First-principles data

r2SCAN+D3(BJ)-ATM run on tetragonal VZrSb [I4/mmm] finished: formation energy from the elements = -0.6 eV atom⁻¹
N12 run on tetragonal InAgMg2Se4 [I-42m] finished: formation energy from the elements = -0.7 eV atom⁻¹
PET-MAD-S 1.6+D3(BJ) (machine-learned potential) run on trigonal ordered Cs0.5Li2.5Bi [P3m1] finished: formation energy from the elements = -0.6 eV atom⁻¹
HSE06 run on monoclinic MoZrTe4 [Cm] (remark: doubtful: it includes the strain energy of another functional's geometry) finished: formation energy from the elements = -0.5 eV atom⁻¹
LDA run on wolframite-type scandium niobate (remark: doubtful: it includes the strain energy of another functional's geometry) finished: formation energy from the elements = -3.5 eV atom⁻¹
SevenNet-l3i5 (machine-learned potential) run on cubic Zr3GeO8 [P-43m] finished: formation energy from the elements = -2.9 eV atom⁻¹
r²SCAN run on monoclinic FeY8Sb3TeSe3 [C2/m] finished: formation energy from the elements = -1.4 eV atom⁻¹
r²SCAN run on rhombohedral NbTiHf2N4 [R3m] finished: formation energy from the elements = -1.7 eV atom⁻¹
HSE06 run on monoclinic Pt2MgSi2 [C2/m] (remark: doubtful: it includes the strain energy of another functional's geometry) finished: formation energy from the elements = -0.8 eV atom⁻¹
PBEsol run on rhombohedral Zn2IrSr [R-3m] finished: formation energy from the elements = -0.2 eV atom⁻¹
r2SCAN+rVV10 run on tetragonal HfFe2F8 [I-42m] finished: formation energy from the elements = -3.2 eV atom⁻¹
PET-MAD-S 1.6 (machine-learned potential) run on cubic AlIrTaLi [F-43m] finished: formation energy from the elements = -0.6 eV atom⁻¹
BEEF-vdW run on monoclinic Mn6WMo2Si3 [C2/m] finished: formation energy from the elements = -0.2 eV atom⁻¹
PET-OMAD-S (machine-learned potential) run on monoclinic Sn6Se3S2 [C2/m] finished: formation energy from the elements = -0.3 eV atom⁻¹
r2SCAN-L run on Ba2CuO3 [Immm] (remark: doubtful: it includes the strain energy of another functional's geometry) finished: formation energy from the elements = -2.2 eV atom⁻¹
PET-OMAD-S+D3(BJ) (machine-learned potential) run on trigonal MgKSbCl6 [P312] finished: formation energy from the elements = -1.6 eV atom⁻¹
r²SCAN run on monoclinic ordered TiSi1.5Ge0.5 [C2] finished: formation energy from the elements = -0.5 eV atom⁻¹
PBEsol run on Cr8BC3 [P422] finished: formation energy from the elements = -0.1 eV atom⁻¹
r²SCAN run on cubic Cd3SbBr3 [Pm-3m] finished: formation energy from the elements = -0.7 eV atom⁻¹
LDA run on Sn2Ge2SeS5 [P21] (remark: doubtful: it includes the strain energy of another functional's geometry) finished: formation energy from the elements = -0.5 eV atom⁻¹
r²SCAN run on tetragonal Ga2TiZr2 [P4/mbm] finished: formation energy from the elements = -0.6 eV atom⁻¹
HSE06 run on orthorhombic MoCrNb [Imma] finished: formation energy from the elements = 0.4 eV atom⁻¹
r2SCAN+rVV10 run on orthorhombic Au6LuY [Pmm2] finished: formation energy from the elements = -0.8 eV atom⁻¹
PET-OMat-S (machine-learned potential) run on monoclinic NiMnS4 [C2/m] (remark: doubtful: it includes the strain energy of another functional's geometry) finished: formation energy from the elements = -0.4 eV atom⁻¹
SevenNet-0 (machine-learned potential) run on monoclinic Cu5Ge [C2/m] finished: formation energy from the elements = 0.0 eV atom⁻¹
BEEF-vdW run on orthorhombic Cu3RhCo2Zr3Si6 [F222] (remark: doubtful: it includes the strain energy of another functional's geometry) finished: formation energy from the elements = -0.6 eV atom⁻¹
HSE06 run on triclinic PbSnBe2PAs3 [P1] finished: formation energy from the elements = -0.2 eV atom⁻¹
r2SCAN+D3(BJ)-ATM run on monoclinic Sn3ZrS4Se4 [C2/m] finished: formation energy from the elements = -0.8 eV atom⁻¹
revTPSS run on trigonal MnNaRb2H6 [P-3m1] (remark: doubtful: it includes the strain energy of another functional's geometry) finished: formation energy from the elements = -0.1 eV atom⁻¹
PET-OMAD-S (machine-learned potential) run on hexagonal SnCu2Sr [P6_3/mmc] finished: formation energy from the elements = -0.3 eV atom⁻¹
r²SCAN run on tetragonal AlCr4Nb5 [P4/mmm] finished: formation energy from the elements = 0.1 eV atom⁻¹
r²SCAN run on orthorhombic Hg6CdSeS6 [Imm2] finished: formation energy from the elements = -0.3 eV atom⁻¹